DFT results

monoclinic HfO<sub>2</sub>, Nb<sub>Hf</sub>–H<sub>i</sub> complex, total magnetization (μB): 1 for q = +1, 0 for q = 0, metastable minimum for q = +1; HISS + one-dimensional multiphonon theory with HSE06 coupling (remark: a lower electronic state was found; one vibration describes it poorly; near or past the s-wave limit, so it only shows fast capture; such values missed their lab check badly, and real capture can be far faster); direct MPE electron capture cross section at 300 K (initial charge +1) 2.5e-12 cm²
α-cristobalite SiO2(101) with 4.9 single silanols per nm², Ta atom (in C8H24N4O3Ta; bonded to 4 N and O, and to O of the surface) of the adsorbed product of the step O-Ta(NMe2)4* + O3 → O-Ta(NMe2)3(NMeCH2-OOOH)* (earlier: Ta(NMe2)5 binds at O-H and loses NMe2 as HNMe2), coverage 0.61 per nm²; r2SCAN+rVV10 (remark: the product may have lower forms); shortest Ta-N bond distance 1.99 Å; largest bonded Ta–N distance 2.17 Å; internuclear distance of the tantalum-oxygen bond 2.45 Å; r(Ta_ads–O_surf) 1.99 Å; height above the topmost non-hydrogen atom of the adsorbate-free surface 2.0 Å
AlI<sub>3</sub>* → AlI<sub>2</sub>* + I* on Cl-precovered, Al-terminated Al<sub>3</sub>Ti(110) (10.0 Cl/nm²), surface cell area 1.4 nm²; rev-vdW-DF2 (remark: this method missed its lab check on clean surfaces' barriers; the layer has a lower arrangement that the search missed; the surface itself rearranges; may include a further rebuilding of the surface); energy of the activated complex relative to the reactant in the gas phase 0.48 eV
B1 ZrN, diffusion of Zr-site Ni via Zr vacancies, path: the lowest for long-range travel; RPBE (remark: not checked against measurements); E<sub>mig</sub> 2.44 eV